Simulation summary

- NaHCl2 (Pnnm): r2SCAN+D3(BJ)-ATM static relative permittivity 10
- Si4Se7S (P3m1): LDA mean atomic volume 20 Å3/atom
- AlBN2 (Cm), (001)-plane biaxial strain: -0.75%: r2SCAN+rVV10 frequency of the lowest Γ-point optical mode (negative values denote imaginary frequencies) 247.4 1/cm, lattice thermal conductivity (κxx + κyy + κzz)/3 at 300 K 224.1 W m-1 K-1, isotropic average of the lattice thermal conductivity tensor at 300 K in the absence of isotopic disorder 231.9 W m-1 K-1
- SrIn2S4 (I422): rev-vdW-DF2 conduction-band effective mass 0.27 m_e
- Al2SSn (I-42d): DSH calculated Eg^dir 1.854 eV
- FGaS (R3m), 6 GPa: HSE06+D3 unit-cell parameter a 3.563 Å, unit-cell parameter c 13.95 Å, theoretical density 3.923 g cm⁻³, average nearest-neighbor distance 1.921 Å
- ordered Mg0.25Cd0.25Zn0.5S (I-42m), +0.75% [110] uniaxial strain: PBEsol calculated bandgap energy 2.0 eV
- AuSb2Sn (Cmmm): PET-MAD-S 1.6 (machine-learned potential) (remark: without LO-TO splitting) highest phonon wavenumber at q = 0 (without LO–TO splitting) 133 1/cm
- KBaSb (P4/nmm): r2SCAN conduction-band effective mass 0.29 m_e
- In2LiSbTe2 (I-4m2), (110) biaxial strain, ε∥ = +1.5%, ε⊥ = 0: HSE06 average nearest-neighbor distance 2.818 Å, shortest Li–neighbor distance in the first coordination shell 2.804 Å, d_max from Li to its first coordination shell 2.804 Å
- ordered BaAgBiSe2.5S0.5 (Pm): PBEsol mean atomic volume 28 Å3/atom
- GaCl2Br (C2/m), at 3 GPa: HSE06+D3 calculated bandgap energy 5.1 eV
- ordered In0.25Ga0.75As0.25Sb0.75 (P3m1): GAM formation enthalpy -0.1 eV/atom
- antimony selenobromide (P6_3mc), lattice parameters set to SbSeCl values: r2SCANh calculated Eg^dir 1.260 eV
- CsF6LiPt (P312): PBEsol bulk modulus 25 GPa
- IrPtRh2 (I-4m2): SevenNet-l3i5 (machine-learned potential) C44 139.8 GPa, Poisson's ratio (Hill) 0.348, polycrystalline longitudinal sound velocity 5.037 km/s, S-wave velocity of the polycrystalline material 2.433 km/s, elastic-constant Debye temperature TD 332.4 K
- HOSeY (P2_1/m), (001)-plane biaxial strain: -3%: r2SCAN mean atomic volume 16 Å3/atom
- CaAgCuSi2 (F222): LDA (VWN) DOS within ~0.4 eV of EF 0.313 states/eV per atom
- IrLaZn (P-6m2): WC DOS within ~0.2 eV of EF 0.499 states/eV per atom
- Ca4SeSF4 (C2/m): LDA conduction-band effective mass 0.54 m_e
- AsLa2O2PPd2 (P4mm): r2SCAN bulk modulus 94 GPa
- Ga2Ni2Si (C2/m): SevenNet-0 (machine-learned potential) mean atomic volume 13 Å3/atom
- AgZn2InSe4 (I-42m), on the lattice of AgZn2InS4: r2SCAN+rVV10 calculated Eg^dir 1.354 eV
- AgBaBiSr (F-43m), 4 GPa: GAM (remark: without LO-TO splitting) highest phonon wavenumber at q = 0 (without LO–TO splitting) 114 1/cm